Calculated properties

| Crystal | System | Functional | Remark | Result |
|---|---|---|---|---|
| Si(100)-(2×1)-H phase with all dimers doubly occupied as H–Si–Si–H | band of the antisymmetric stretch of H bonded to two B (the higher in wavenumber of 2 such; one mode per cell) at the reacting site after the step Si-H* + B2H6 → Si-B2H5* + H2, 1.2 nm² cell | DFT-PBEsol | not checked against measurements; the product may have lower forms | per-cell infrared absorption intensity for light polarized normal to the surface 0.1 km/mol |
| reaction AlH3(N(CH3)3)* → AlH2(N(CH3)3)* + H* on Al-terminated Al3Ti(110) precovered with 3.6 N(CH3)2 per nm² | 1.4 nm² cell | harmonic transition-state theory on rev-vdW-DF2 | this method missed its lab check on clean surfaces' barriers; the layer rearranges into a higher form than its reference, and a lower one may exist; any barrier to entering the layer is left out; may be too fast, as any rise to the separated fragments isn't counted | log10 γ (reaction probability per gas-phase collision with the surface, no blocking by the layer, 300 °C) -3.0 |
| wurtzite gallium nitride | Re replacing Ga, charge +1, spin 1/2, about Cs symmetry, nucleus: Ga with 4 N at 1.93 to 1.98 Å, 3.25 Å from the atom with the most spin, mean of 2 alike | hybrid DFT (HSE06) | - | nuclear quadrupole coupling constant (NQCC) of gallium-69 15.5 MHz; asymmetry parameter of the electric-field-gradient (EFG) tensor 0.24; Voronoi spin population of the atom 0.001 electrons |
| (101) surface of α-cristobalite SiO2 with 4.9 Q³ silanols/nm² | gain peak (mostly the O-H stretch of weakly hydrogen-bonded OH bonded to Si) in the infrared difference spectrum (after less before, reacting groups only, field normal to the surface, 20 cm-1 line width) of the step Si-O-H* + HfCl4 → Si-O-HfCl3* + HCl (earlier: SiCl4 binds at O-H and loses Cl as HCl, then H2O replaces the grafted group's Cl with OH, releasing HCl (three times)), 1.6 nm² cell | r2SCAN+rVV10 | not checked against measurements; the product may have lower forms | increase in IIR per cell, reported as one line of the same peak amplitude 110 km/mol |
| a free-standing (111) film of 6 cation layers cut from polar orthorhombic (Pca21) Hf0.5Zr0.5O2 | polar axis c, Hf and Zr in alternate planes, with 1 × (OH⁻ added on the positive face and H⁺ added on the negative face), doped with 1 Ge for Hf per 45 Å² cell, dopants in the outermost cation layer at the polarization's positive face | r2SCAN on r2SCAN+rVV10 geometries | not checked against measurements | solution energy (rutile GeO2 consumed, monoclinic HfO2 formed) 0.371 eV per Ge |
| amorphous 2:1:3 indium-gallium-zinc oxide | In atom (bonded to 7 O; to 6 O without the defect; 3.81 Å from the defect) at an O vacancy holding two H (charge 0; as two H on metals; the missing O was bonded to 1 Ga and 3 Zn; nearest metals Zn at 1.9 Å, Zn at 2.0 Å, Zn at 2.5 Å, Ga at 3.2 Å and Zn at 3.3 Å) | LAK on r2SCAN geometries | such values missed their lab check, which had only other elements; a learned potential made the glass | quadrupole coupling constant C_Q of ¹¹⁵In -211 MHz |
| uncovered (111) face of copper | S atom (bonded to 2 C, and to 2 Cu of the surface) of intact adsorbed Et2S, coverage 1.14 per nm² | PBEsol ΔSCF on r2SCAN+rVV10 geometries | not checked against measurements | core-level S 2p3/2 binding-energy shift (relative to S bonded to 2 C in gaseous Et2S, after adding the adsorbate-free surface's work function) 0.07 eV |
| uncovered (111) face of iridium | band of the bend of IrH bonded to 9 Ir (the higher in wavenumber of 2 such; one mode per cell) at the reacting site after the step Pt(MeCp)Me3 → C9H15Pt* + H* (Pt(MeCp)Me3 dissociates at a C-H bond of the ring's methyl), 1.0 nm² cell | DFT-PBEsol | such values missed their lab check in r2SCAN+rVV10; the product may have lower forms | harmonic frequency 441 1/cm |
| wurtzite Zn0.67Mg0.33O(0001) film sandwiched between two Au(111) electrodes under short-circuit boundary conditions | 8 cation planes thick, ordered alloy with zigzag chains of the rarer cation, fcc Au strained to fit the film, abrupt single-domain model | RPBE on r2SCAN+rVV10 geometries | not checked against measurements; an electrode reconstructed | out-of-plane electric field in the film (negative when opposite to the polarization) -3.0 MV/cm |
| the reaction CH3OH* → CH3* + OH* on Ru(0001) precovered with 2.9 CH2CHCH2 per nm² | 1.02 nm² cell | rev-vdW-DF2 | not checked against measurements | surface reaction energy ΔE, each adsorbate in its own cell -0.93 eV |
| HfS2 (P-3m1) with 1.04% of the S sites occupied by Br (3.1×10²⁰ cm⁻³) | bulk layered crystal, periodic array of neutral dopants, at the undoped r2SCAN+rVV10 lattice, no spin-orbit coupling | TASK on r2SCAN+rVV10 geometries | not checked against measurements | free-electron count per dopant 1 |
| an O vacancy near the interface of orthorhombic HfO2(100) on amorphous SiO2 | 0.6 Å into the amorphous SiO2 from interface 1, at a site bonded to 1 Hf + 1 Si | DFT (r2SCAN) | one site in one model; a metastable level in HSE06; the carrier is trapped on other atoms nearby; not converged with the cell's size; the same calculation in HSE06 missed its lab check | (-1/-2) charge transition level above the VBM of orthorhombic HfO2 4.37 eV |
| gaseous GaH2(hmds) | name: (bis(trimethylsilyl)amido)dihydridogallium | ωB97M-V without VV10//ωB97X-D3(BJ) | - | electric dipole moment 0.21 D |
| polar orthorhombic (Pca21) ZrO2 with Al on 6.25% of the cation sites and compensating vacancies on 1.56% of the O sites, with the dopants filling adjacent cation planes in turn, normal to the polar phase's b axis | stress-free, Zr30Al2O63 cell, uniform polarization reversal with oxygen crossing the cation planes, through Pbcm | r2SCAN+rVV10 | not checked against measurements | activation barrier for ferroelectric switching 143.8 meV per formula unit; reaction energy of polarization switching, E_final − E_initial, without dopant rearrangement 0.1 meV per formula unit; Ps = ΔP/2 along the c axis 75.1 μC/cm2 |
| a Ga dangling bond (backed by two Sb and one O) near the interface of Al2O3 on Ga-terminated GaSb(001) | 0.2 Å into the GaSb from interface 1, the upper cation-terminated (001) face of GaSb against Al2O3, total charge 0, reaction: Ga• + HF → Ga-F + H | hybrid DFT (HSE06) | one path at one site in one model; the released atom ends up bonded, not free; an end point may not be fully relaxed; more than one step, with one saddle converged; the path dips below its start; the reactants have a lower arrangement; not checked against measurements | ETS − EIS 0.70 eV |
| single Au adatom on monolayer h-BN under 3% of biaxial tension | - | transition-state theory on PBEsol | the same calculation in r2SCAN+rVV10 missed its lab check on barriers; the prefactor is assumed, and may be tenfold off; only a scale, as the barrier is under 3 kT | adatom hop rate per path along the easy diffusion direction at 25 °C 1.3e+12 s⁻¹; adatom hop rate per path along the easy diffusion direction at 100 °C 2.2e+12 s⁻¹; adatom hop rate per path along the easy diffusion direction at 250 °C 4.4e+12 s⁻¹; adatom hop rate per path along the easy diffusion direction at 400 °C 6.9e+12 s⁻¹ |